DFT results

LaIrC2 [P41] | HSE | calculated Eg: 0.00 eV
monoclinic PdSiSe3 [No. 12], +2% strain along the [100] axis, no transverse cell relaxation | HSE | calculated Eg: 1.92 eV
Hf2ZrCo3 [P4/mmm] | HSEsol | calculated Eg: 0.00 eV
monoclinic GeH2Cl2 [No. 12] | r2SCANh+SOC | calculated Eg: 3.59 eV